First-principles data

NiPtSn2 (#164) | r2SCAN-L | density of electronic states g(E) within roughly 0.2 eV on either side of the Fermi level 0.450 states/eV per atom | average vF 8.022 10⁵ m/s
WHfTiO6 (P1) | HSE06 | formation enthalpy -2.58 eV per atom
YRu (#221) | HSE06 | formation enthalpy -0.42 eV per atom
Ta2Li (#11), at 5 GPa | PBEsol (remark: without LO-TO splitting) | highest Γ-point phonon frequency 444 cm^-1
Ru2Rh (#194) | PBEsol | V/N 13.4 Å^3/atom
MgGaAlS2Te2 (#1) | r²SCAN (remark: doubtful: two programs disagree under PBEsol) | me* 0.52 m_e
Sn2MoSiO6 (R3) | rVV10 | elastic stiffness coefficient c13 16.37 GPa | elastic stiffness coefficient c33 29.58 GPa | elastic stiffness coefficient c44 14.60 GPa | Poisson's ratio (Voigt–Reuss–Hill average) 0.331
Tl2CdF4 (I4/mmm), on the lattice of Tl2ZnF4 | HSEsol | calculated minimum direct band gap 4.359 eV
CaTeO4 (P2/c) | r²SCAN | calculated minimum direct band gap 2.703 eV
Ti3Ru2Ga (#123) | PBEsol | bulk modulus 185 GPa
Sc2TiAlO (#123) | PBEsol+DMFT | calculated energy gap 0.00 eV
ordered Mg0.5Zn0.25Cd0.25Se (#8) | r2SCAN+D3(BJ)-ATM (remark: doubtful: it includes the strain energy of another functional's geometry) | alloy formation enthalpy from the Cm parent compounds MgCdSe2 and MgZnSe2 6.410 meV per atom